Calculated properties

Al4As3Sb [Pmm2, #25], at 3 gigapascals
functional: DFT-PBEsol
remark: without LO-TO splitting
highest-frequency Γ mode without LO–TO splitting: 385 cm^-1

SrMg2Hf2O7 [I4/mmm, #139]
functional: MACE-MPA-0 (machine-learned potential)
remark: without LO-TO splitting
highest-frequency Γ mode without LO–TO splitting: 791 cm^-1